B₂Ga₂Al₃As₇ (R3m); r2SCAN+D3(BJ); energy of formation -0.2 eV per atom